| crystal | space group | case | theory | remark | result | expt. |
|---|---|---|---|---|---|---|
| HfTe2 | P63mc, hexagonal | - | r2SCAN+D3(BJ) | - | mean atomic volume 31.3 A^3/atom | - |
| WIr3 | Pm-3m, cubic | - | rev-vdW-DF2 | - | DOS near EF (about ±0.2 eV) 0.725 states/eV per atom; Fermi velocity averaged over the Fermi surface 4.522 10⁵ m/s | - |
| In2SSe2 | Imm2, orthorhombic | - | DFT (PBEsol) | - | Debye temperature derived from elastic moduli 176.8 K | - |
| Rb2K2Sr3CaAs4 | Fmm2 | - | r2SCAN meta-GGA | without LO-TO splitting | ω_max(Γ) 207 1/cm | - |
| antiperovskite Mn4N | Pm-3m | at 12 GPa | MACE-MPA-0 (machine-learned potential) | - | lowest Γ-point phonon frequency excluding acoustic modes (imaginary reported as negative) 141.8 1/cm | - |
| zinc-blende BeTe | - | - | HSE06 hybrid DFT | - | computed band gap Eg 2.71 eV | band gap = 2.8 eV (zinc blende, 300 K, indirect, optical reflection) |
| PdSi | P4/nmm, tetragonal | - | PET-OMat-S (machine-learned potential) | without LO-TO splitting | ω_max(Γ) 329 1/cm | - |
| Ba2IrNiO6 | Fm-3m, cubic | +3% biaxial strain in the (001) plane | DFT (PBEsol) | without LO-TO splitting | ω_max(Γ) 685 1/cm | - |
| CsKPdI3Cl | Pm, monoclinic | - | DFT (PBEsol) | - | K0 10 GPa | - |
| B3GaN4 | P3m1 | - | MGGAC | - | hole effective mass (harmonic mean over directions) 0.870 m_0 | - |
| Ca2Bi3 | Immm | - | r2SCAN meta-GGA | - | enthalpy of formation -0.72 eV atom⁻¹ | - |
| Mg2HfZn3 | P4/mmm, tetragonal | - | r2SCAN meta-GGA | - | c-axis resistivity–mean free path product 19.77 10⁻¹⁶ Ω m² | - |